{"formula": "Au6Ag", "sg": "C2/m", "case": "(001) surface, 12.7 Å film", "xc": "PBE+D3", "work function [eV]": 5.02}
{"formula": "In4PSb3", "sg": "Pmm2", "case": "neutral Sb vacancy (site 2 of 2), 32-atom cell", "xc": "HSE06 hybrid DFT", "total magnetic moment per cell [μ_B]": 1, "maximum site-projected spin moment [μ_B]": 0.042}
{"formula": "Ti3V2Si3", "sg": "P6_3/mcm, No. 193", "case": "Mo-for-vanadium substitution, 1 out of 8", "xc": "DFT (PBE)", "remark": "doubtful: it includes the strain energy of another functional's geometry", "substitutional energy [eV]": 0.34}
{"formula": "Ta2NbCN2", "sg": "Amm2, No. 38", "xc": "DFT (PBE)", "bulk modulus K [GPa]": 292}
{"formula": "Ga2YInAl2N6", "sg": "Cm, No. 8", "xc": "MACE-MPA-0 (machine-learned potential)", "atomic volume [Å³/atom]": 10.7}
{"formula": "NbCd3", "case": "slab cut parallel to the (111) plane, thickness t ≈ 12 Å", "xc": "DFT (PBE)", "electronic density of states near the Fermi level (within about 0.2 eV) [states/eV per atom]": 1.058}
{"formula": "ordered In0.5Al0.5P", "sg": "Pmc2_1, No. 26", "case": "(010) surface plane, 20.8 Å thick film", "xc": "DFT (PBE)", "ionisation energy [eV]": 5.33}
{"formula": "MgCu2SnSe4", "sg": "C2/m, No. 12", "case": "(100) surface plane, 12.6 Å thick film", "xc": "DFT (PBEsol)", "work function [eV]": 5.60}
{"formula": "TiCu", "sg": "Amm2, No. 38", "case": "Zr-for-Ti substitution (site 3 of 3), 16.7% Zr substitution", "xc": "MS2", "electronic density of states near the Fermi level (within about 0.4 eV) [states/eV per atom]": 0.951}
{"formula": "ordered Hf0.5Ti0.5Si", "sg": "P2_1/m, No. 11", "xc": "DFT (PBE)", "atomic volume [Å³/atom]": 16.2}
{"formula": "LuReNiAl", "sg": "F-43m", "case": "neutral Lu-on-Re antisite, 32-atom cell", "xc": "DFT (PBEsol)", "electronic density of states near the Fermi level (within about 0.4 eV) [states/eV per atom]": 0.687}
{"formula": "SnGeSi", "sg": "P3m1", "case": "(11-20) surface, 4.2 Å film, hydrogen-capped", "xc": "vdW-DF-cx", "theoretical direct band gap [eV]": 2.102}